Calculated properties

At the r2SCAN meta-GGA level, rhombohedral GeC in R3m (with the lattice vectors of SiC) shows a hole mass (harmonic mean over directions) of 0.431 m_e.
At the mBJ level, cubic Fr2PdF6 in Fm-3m (remark: doubtful) shows a hole mass (harmonic mean over directions) of 7.779 m_e.
At the r2SCAN meta-GGA level, trigonal Mg2GeS4 in P-3m1 (with the lattice vectors of Mg2SiS4) shows a hole mass (harmonic mean over directions) of 2.128 m_e, a shear modulus (Hill average) of 31.30 GPa, a Young's modulus (Hill average) of 80.84 GPa, an elastic constant C11 of 93.46 GPa and an elastic constant C12 of 45.84 GPa.
At the WC level, trigonal InGa2Al3P6 in P3m1 shows a hole mass (harmonic mean over directions) of 0.359 m_e, a shear modulus (Hill average) of 43.10 GPa, a Young's modulus (Hill average) of 110.2 GPa, an elastic constant C11 of 145.7 GPa and an elastic constant C12 of 57.53 GPa.
According to DFT (PBEsol), orthorhombic ZnGeN2 in Pna21 has a hole mass (harmonic mean over directions) of 0.496 m_e.
According to GLLB-SC, trigonal MgZn5Se2Te4 in P3m1 has a hole mass (harmonic mean over directions) of 0.322 m_e.
According to DFT-LDA, Li2PtF6 in Fm-3m (remark: doubtful) has a hole mass (harmonic mean over directions) of 2.615 m_e.
According to DFT (PBEsol), tetragonal PtS in P4_2/m (applied [100]–[001] shear of +2.25%) (remark: doubtful: the gap is so narrow that the bands may be inverted) has a hole mass (harmonic mean over directions) of 0.622 m_e.
At the rVV10 level, C4H6N6O3 in C2/c (at 3 GPa) shows a hole mass (harmonic mean over directions) of 3.524 m_e.
At the mBJ level, Cs4Mg2Cd2Sb3As in Fmm2 shows a hole mass (harmonic mean over directions) of 0.538 m_e.
According to r2SCAN meta-GGA, rhombohedral InGa3Al3Sb7 in R3m has a hole mass (harmonic mean over directions) of 0.133 m_e.
At the SCAN level, InGaAl3P5 in R3m (+3.6% biaxial strain in the (0001) plane) shows a hole mass (harmonic mean over directions) of 0.320 m_e, an energy relative to the unstrained cell of 31.19 meV/atom and a mean in-plane stress, positive in tension of 6.004 GPa.